Simulation summary

Calculations on monoclinic FeO₄ (C2/c, no. 15) with r2SCAN+rVV10 (remark: doubtful) yield a hole effective mass mh* harmonically averaged over directions of 2.767 m_0.